DFT results

DFT-r2SCAN run on Sr₂GaIrO₆ (P2₁/c, no. 14) finished: mh* (7° from c*) = 4.3 m₀, m* of holes at 7° from the a-axis = 5.7 m₀, b-axis hole effective mass = 6.2 m₀
r2SCAN+rVV10 run on K₂LiVSe₄ (Fddd, no. 70) finished: hole effective mass along a = 0.90 m₀, b-axis hole effective mass = 1.1 m₀
r2SCAN+U+rVV10 run on Rb₂FeSnCl₆ (Immm, no. 71) finished: hole effective mass along a = 0.97 m₀, b-axis hole effective mass = 1.0 m₀, hole effective mass along the c axis = 1.0 m₀
r2SCAN+rVV10 run on Cs₂RbHg₂Br₇ (I4/mmm, no. 139) finished: m* of holes parallel to the (001) plane = 0.64 m₀